Computed values

| Compound | Space group | Functional | Compression modulus [GPa] |
|---|---|---|---|
| In2AlAs2N | Imm2 | PET-OMat-S (machine-learned potential) | 73 |
| YZnIn5 | P4/mmm | PET-OMAD-S (machine-learned potential) | 56 |
| Y3NiZn2Al3 | P-62m | GGA-PBEsol | 85 |
| BiRhBr6 | C2 | PET-MAD-S 1.6+D3(BJ) (machine-learned potential) | 15 |
| ordered In0.4Ga0.2Al0.4Sb | R3m | PET-MAD-S 1.6 (machine-learned potential) | 46 |
| SrCu2GeS3Se | P1 | r2SCAN meta-GGA | 44 |
| Sr2AgP | R-3m | MACE-MPA-0 (machine-learned potential) | 30 |
| antifluorite Na2Se | - | GGA-PBEsol | 26 |
| MgZr2O5 | Cmcm | rigid-ion Morse (force field) | 162 |
| BaSr2CoSi2O8 | P-3m1 | GGA-PBEsol | 106 |
| NbAu3 | P4/mmm | GGA-PBEsol | 184 |
| Mg3Te2Cl2 | I213 | GGA-PBEsol | 35 |